* a-InGaZnO4 (cooling rate 270 K/ps), In atom (bonded to 5 O and 1 H; to 5 O without the defect; 2.24 Å from the defect) at interstitial H (charge -1; as H on metal; nearest metals Ga at 1.6 Å, Ga at 2.2 Å, In at 2.2 Å, Ga at 2.8 Å and Zn at 3.0 Å): DFT-r2SCAN (remark: not checked against measurements; a learned potential made the glass; usually not the lowest form at this charge; without the cell's charged background, about 0.2 eV higher per unit of positive charge; with the core hole its sign may differ) initial-state In 1s binding energy relative to the average for indium in the defect-free film 0.06 eV, In 1s BE shift (initial state only, same atom, defective minus pristine) 0.12 eV